r2SCAN shifted to the HSE06 gap + SOC gives CsNaTlSb (R3m) a long-wavelength index of refraction of 3.27, an electronic dielectric constant of 10.7, a refractive index at a wavelength of 589 nm of 3.59, an optical anisotropy Δn in the long-wavelength limit of 0.632, an optical birefringence at 589 nm of 0.797 and a direct absorption edge (α = 1 μm⁻¹) of 0.96 eV.
r2SCAN shifted to the HSE06 gap predicts that UV2O8 (Pnma) has a long-wavelength index of refraction of 1.98, an electronic dielectric constant of 3.92, a refractive index at a wavelength of 589 nm of 2.05, an optical anisotropy Δn in the long-wavelength limit of 0.093, an optical birefringence at 589 nm of 0.113 and an Abbe coefficient of 19.
r2SCAN shifted to the HSE06 gap gives CaBi2(O2)(PO4)2 (Fdd2) a long-wavelength index of refraction of 1.91, an electronic dielectric constant of 3.64, a refractive index at a wavelength of 589 nm of 1.97, an optical anisotropy Δn in the long-wavelength limit of 0.056, an optical birefringence at 589 nm of 0.087 and an Abbe coefficient of 17.
r2SCAN+rVV10 shifted to the HSE06 gap gives CsDy(C2O4)(SO4)·H2O (P21/c) a long-wavelength index of refraction of 1.62, an electronic dielectric constant of 2.63, a refractive index at a wavelength of 589 nm of 1.63, an optical anisotropy Δn in the long-wavelength limit of 0.103, an optical birefringence at 589 nm of 0.110 and an Abbe coefficient of 63.
r2SCAN shifted to the HSE06 gap gives Cu2Ti3O8 (C2/m) a long-wavelength index of refraction of 2.23, an electronic dielectric constant of 4.95, a refractive index at a wavelength of 589 nm of 2.30, an optical anisotropy Δn in the long-wavelength limit of 0.143, an optical birefringence at 589 nm of 0.168 and an Abbe coefficient of 21.
r2SCAN+rVV10 shifted to the HSE06 gap gives RbCaInCl6 (P-31c) a long-wavelength index of refraction of 1.64, an electronic dielectric constant of 2.69, a refractive index at a wavelength of 589 nm of 1.66, an optical anisotropy Δn in the long-wavelength limit of 0.012, an optical birefringence at 589 nm of 0.013 and an Abbe coefficient of 41.
r2SCAN+rVV10 shifted to the HSE06 gap predicts that ZnC4N6 (Pnma) has a long-wavelength index of refraction of 1.74, an electronic dielectric constant of 3.02, a refractive index at a wavelength of 589 nm of 1.77, an optical anisotropy Δn in the long-wavelength limit of 0.346, an optical birefringence at 589 nm of 0.375 and an Abbe coefficient of 31. Experiment gives Zn(N(CN)2)2 (phase not stated) a refractive index of 1.698 (single crystal, at 589 nm, middle principal value).
r2SCAN+rVV10 shifted to the HSE06 gap gives BaCa2P2 (P-3m1) a long-wavelength index of refraction of 2.48, an electronic dielectric constant of 6.16, a refractive index at a wavelength of 589 nm of 2.85, an optical anisotropy Δn in the long-wavelength limit of 0.037, an optical birefringence at 589 nm of 0.050 and a direct absorption edge (α = 1 μm⁻¹) of 2.25 eV.
r2SCAN+rVV10 shifted to the HSE06 gap predicts that MgGa2Br8 (C2/m) has a long-wavelength index of refraction of 1.85, an electronic dielectric constant of 3.43, a refractive index at a wavelength of 589 nm of 1.89, an optical anisotropy Δn in the long-wavelength limit of 0.065, an optical birefringence at 589 nm of 0.071 and an Abbe coefficient of 29.
r2SCAN shifted to the HSE06 gap predicts that Cu2Pd3O8 (C2/m) has a long-wavelength index of refraction of 2.91, an electronic dielectric constant of 8.49, a refractive index at a wavelength of 589 nm of 3.32, an optical anisotropy Δn in the long-wavelength limit of 0.235, an optical birefringence at 589 nm of 0.371 and a direct absorption edge (α = 1 μm⁻¹) of 2.36 eV.
r2SCAN+rVV10 shifted to the HSE06 gap predicts that RbGaPaBr6 (P-31c) has a long-wavelength index of refraction of 1.76, an electronic dielectric constant of 3.09, a refractive index at a wavelength of 589 nm of 1.79, an optical anisotropy Δn in the long-wavelength limit of 0.050, an optical birefringence at 589 nm of 0.057 and an Abbe coefficient of 32.
r2SCAN shifted to the HSE06 gap predicts that Na3PoF (Pm-3m) has a long-wavelength index of refraction of 2.13, an electronic dielectric constant of 4.53, a refractive index at a wavelength of 589 nm of 2.30, a direct absorption edge (α = 1 μm⁻¹) of 2.55 eV, a calculated offset of the absorption onset above the band gap of 0.37 eV and a direct absorption edge (α = 10 μm⁻¹) of 3.29 eV.
r2SCAN+rVV10 shifted to the HSE06 gap gives ScIn4Cl7 (C2/m) a long-wavelength index of refraction of 2.15, an electronic dielectric constant of 4.60, a refractive index at a wavelength of 589 nm of 2.29, an optical anisotropy Δn in the long-wavelength limit of 0.141, an optical birefringence at 589 nm of 0.211 and a direct absorption edge (α = 1 μm⁻¹) of 2.61 eV.
r2SCAN shifted to the HSE06 gap gives Sc6UO12 (R-3) a long-wavelength index of refraction of 2.06, an electronic dielectric constant of 4.23, a refractive index at a wavelength of 589 nm of 2.10, an optical anisotropy Δn in the long-wavelength limit of 0.051, an optical birefringence at 589 nm of 0.055 and an Abbe coefficient of 34.
r2SCAN+U shifted to the HSE06 gap predicts that CdCrO3 (P-1) has a long-wavelength index of refraction of 2.43, an electronic dielectric constant of 5.93, a refractive index at a wavelength of 589 nm of 2.93, an optical anisotropy Δn in the long-wavelength limit of 0.388, an optical birefringence at 589 nm of 0.866 and a direct absorption edge (α = 1 μm⁻¹) of 2.09 eV.
r2SCAN shifted to the HSE06 gap gives Ag2Hf(BO3)2 (C2/m) a long-wavelength index of refraction of 1.91, an electronic dielectric constant of 3.66, a refractive index at a wavelength of 589 nm of 1.95, an optical anisotropy Δn in the long-wavelength limit of 0.097, an optical birefringence at 589 nm of 0.106 and an Abbe coefficient of 36.